Computed values

compound  symmetry  case  theory  remark  result
cubic indium(III) phosphide  F-43m, #216  As-on-P substitution, using elemental reference phases for the atomic chemical potentials  HSE  not checked against measurements  formation energy for EF in the middle of the band gap 0.03 eV; energetically most favorable charge state, Fermi level halfway between VBM and CBM 0.00 e; ΔEf(q = 0) with the Fermi energy at the VBM 0.03 eV
alpha-aluminum trifluoride  R-3c, #167  Mo in an interstitial position, using elemental reference phases for the atomic chemical potentials  rev-vdW-DF2 with HSE06 band edges  a lower state may be missing; an unsure finite-size correction; not checked against measurements  formation energy for EF in the middle of the band gap 6.20 eV; energetically most favorable charge state, Fermi level halfway between VBM and CBM 2 e
zirconium orthosilicate (ZrSiO4)  I4_1/amd, #141  P-on-Si substitution, using elemental reference phases for the atomic chemical potentials  rev-vdW-DF2 with HSE06 band edges  not checked against measurements  formation energy for EF in the middle of the band gap 1.64 eV; energetically most favorable charge state, Fermi level halfway between VBM and CBM 1 e
wurtzite aluminium nitride  P6_3mc, #186  Ta-on-Al substitution, using elemental reference phases for the atomic chemical potentials  rev-vdW-DF2 with HSE06 band edges  not checked against measurements  formation energy for EF in the middle of the band gap 2.87 eV; energetically most favorable charge state, Fermi level halfway between VBM and CBM 2 e
4H-carborundum  P6_3mc, #186  P in an interstitial position, using elemental reference phases for the atomic chemical potentials  r2SCAN with HSE06 band edges  a lower state may be missing; not checked against measurements  formation energy for EF in the middle of the band gap 8.66 eV; energetically most favorable charge state, Fermi level halfway between VBM and CBM 1 e
cassiterite (stannic oxide)  -  Re-on-Sn substitution, using elemental reference phases for the atomic chemical potentials  rev-vdW-DF2 with HSE06 band edges  not checked against measurements  formation energy for EF in the middle of the band gap -0.85 eV; energetically most favorable charge state, Fermi level halfway between VBM and CBM 2 e
zinc blende indium(III) arsenide  F-43m, #216  Ta in an interstitial position, using elemental reference phases for the atomic chemical potentials  rev-vdW-DF2 with HSE06 band edges  a lower state may be missing; an unsure finite-size correction; not checked against measurements  formation energy for EF in the middle of the band gap 2.66 eV; energetically most favorable charge state, Fermi level halfway between VBM and CBM 4 e
cubic diamond (carbon)  -  substitutional Mn atom, using elemental reference phases for the atomic chemical potentials  r2SCAN with HSE06 band edges  not converged with the cell's size; not checked against measurements  formation energy for EF in the middle of the band gap 7.05 eV; energetically most favorable charge state, Fermi level halfway between VBM and CBM 0.00 e
2H-tungsten disulphide  -  Ni in an interstitial position, using elemental reference phases for the atomic chemical potentials  rev-vdW-DF2 with HSE06 band edges  a lower state may be missing; not checked against measurements  formation energy for EF in the middle of the band gap 0.67 eV; energetically most favorable charge state, Fermi level halfway between VBM and CBM 0.00 e
rhombohedral yttrium oxide fluoride  R-3m, #166  N-on-F substitution, at the chemical-potential limit giving the lowest formation energy, Δμ(N) = -1.03 eV, Δμ(F) = -5.22 eV (elemental references)  r2SCAN with HSE06 band edges  not checked against measurements  formation energy for EF in the middle of the band gap 3.55 eV
tetragonal zirconium oxide  -  Pt in an interstitial position, using elemental reference phases for the atomic chemical potentials  rev-vdW-DF2 with HSE06 band edges  a lower state may be missing; not checked against measurements  formation energy for EF in the middle of the band gap 5.62 eV; energetically most favorable charge state, Fermi level halfway between VBM and CBM 2 e
zinc-blende BP  F-43m  H on P's site, with the pure elements as reservoirs  rev-vdW-DF2 with HSE06 band edges  not checked against measurements  formation energy for EF in the middle of the band gap 4.75 eV; energetically most favorable charge state, Fermi level halfway between VBM and CBM 0.00 e
h-boron nitride  P6_3/mmc, #194  Al in an interstitial position, using elemental reference phases for the atomic chemical potentials  r2SCAN+rVV10 with HSE06 band edges  a lower state may be missing; not checked against measurements  formation energy for EF in the middle of the band gap 5.08 eV; energetically most favorable charge state, Fermi level halfway between VBM and CBM 1 e
GeSi3  P-4m2  interstitial Cr, an ordered alloy, with the pure elements as reservoirs  rev-vdW-DF2 with HSE06 band edges  a lower state may be missing; not checked against measurements  formation energy for EF in the middle of the band gap 2.05 eV; energetically most favorable charge state, Fermi level halfway between VBM and CBM 1 e
ferroelectric LN  R3c, #161  Sn-on-Nb substitution, using elemental reference phases for the atomic chemical potentials  rev-vdW-DF2 with HSE06 band edges  not checked against measurements  formation energy for EF in the middle of the band gap 4.91 eV; energetically most favorable charge state, Fermi level halfway between VBM and CBM -1 e
zinc blende gallium(III) antimonide  F-43m, #216  Mg in an interstitial position, using elemental reference phases for the atomic chemical potentials  HSE  an unsure finite-size correction; a lower state may be missing; not checked against measurements  formation energy for EF in the middle of the band gap 1.25 eV; energetically most favorable charge state, Fermi level halfway between VBM and CBM 2 e; ΔEf(q = +2) with the Fermi energy at the VBM 0.37 eV; ΔEf(q = +1) with the Fermi energy at the VBM 1.14 eV
monoclinic HfO2  P21/c  Au on Hf's site, with the pure elements as reservoirs  HSE  a hybrid suits this metal reservoir poorly; not checked against measurements  formation energy for EF in the middle of the band gap 11.79 eV; energetically most favorable charge state, Fermi level halfway between VBM and CBM -1 e; ΔEf(q = +1) with the Fermi energy at the VBM 11.90 eV; ΔEf(q = -1) with the Fermi energy at the VBM 14.63 eV; ΔEf(q = -2) with the Fermi energy at the VBM 18.00 eV; ΔEf(q = -3) with the Fermi energy at the VBM 21.61 eV
zinc blende aluminium phosphide  F-43m, #216  As in an interstitial position, using elemental reference phases for the atomic chemical potentials  r2SCAN with HSE06 band edges  a lower state may be missing; not checked against measurements  formation energy for EF in the middle of the band gap 3.95 eV; energetically most favorable charge state, Fermi level halfway between VBM and CBM 1 e
IGZO (ZnInGaO4)  R3m, #160  Nb-on-In substitution, using elemental reference phases for the atomic chemical potentials  r2SCAN with HSE06 band edges  not checked against measurements  formation energy for EF in the middle of the band gap -4.16 eV; energetically most favorable charge state, Fermi level halfway between VBM and CBM 2 e
bixbyite indium sesquioxide  Ia-3, #206  S-on-O substitution, using elemental reference phases for the atomic chemical potentials  r2SCAN with HSE06 band edges  not checked against measurements  formation energy for EF in the middle of the band gap 2.94 eV; energetically most favorable charge state, Fermi level halfway between VBM and CBM 2 e
alpha-trisilicon tetranitride  -  K in an interstitial position, using elemental reference phases for the atomic chemical potentials  HSE  a lower state may be missing; not checked against measurements  formation energy for EF in the middle of the band gap 1.06 eV; energetically most favorable charge state, Fermi level halfway between VBM and CBM 1 e; ΔEf(q = +1) with the Fermi energy at the VBM -2.01 eV
monoclinic gallia  -  Ta-on-Ga substitution, 4i lattice site bonded to 6 O, mean bond length 2.00 Å, formation energies referenced to the elements in their standard phases  HSE  a lower state may be missing; a hybrid suits this metal reservoir poorly; not checked against measurements  formation energy for EF in the middle of the band gap -3.78 eV; energetically most favorable charge state, Fermi level halfway between VBM and CBM 2 e; ΔEf(q = +2) with the Fermi energy at the VBM -8.01 eV; ΔEf(q = +1) with the Fermi energy at the VBM -4.18 eV
ordered InAs0.25P0.75  P-43m, #215  S-on-P substitution, chemically ordered alloy, elemental reservoirs (Δμi = 0 for all species)  HSE  not checked against measurements  formation energy for EF in the middle of the band gap -0.77 eV; energetically most favorable charge state, Fermi level halfway between VBM and CBM 1 e; ΔEf(q = +1) with the Fermi energy at the VBM -1.34 eV
ordered Sc0.125Al0.875N  Cm, #8  Be-on-Sc substitution, chemically ordered alloy, elemental reservoirs (Δμi = 0 for all species)  HSE  a hybrid suits this metal reservoir poorly; not checked against measurements  formation energy for EF in the middle of the band gap 1.81 eV; energetically most favorable charge state, Fermi level halfway between VBM and CBM -1 e; ΔEf(q = 0) with the Fermi energy at the VBM 3.24 eV; ΔEf(q = -1) with the Fermi energy at the VBM 4.50 eV